DFT-PBE run on YMg3Pt3Sn2 (space group Amm2, no. 38) finished: formation energy from the elements = -0.76 eV atom⁻¹
DFT-r2SCAN run on GdZrN2 (space group R-3m, no. 166) finished: magnetic moment = 1.74 Bohr magnetons per atom
an optimally tuned hybrid (PBE-based) run on Cs2PbHgF6 (space group Fm-3m, no. 225) finished: tuned fraction of short-range exact exchange = 36.9 %, spread Ω of the Wannier function used in the optimal tuning = 0.94 Å²
r2SCAN+rVV10 run on Cu2ZnO4 (space group Fd-3m) finished: formation energy from the elements = -0.98 eV atom⁻¹
DFT-r2SCAN run on RbCuCdS2 (space group P3m1, no. 156), ISPIN = 1 finished: calculated density = 4.58 g/cm³, cohesive energy = 3.14 eV atom⁻¹
DFT-r2SCAN run on CuFeF6 (space group P21/c, no. 14) finished: volume per atom = 12.3 Å³/atom
DFT-r2SCAN run on Ti4TcSi3 (space group I4/mcm, no. 140) finished: incompressibility = 175 GPa
r2SCAN+rVV10 run on NaTiCl4 (space group Cmcm, no. 63) finished: magnetic moment = 0.00 Bohr magnetons per atom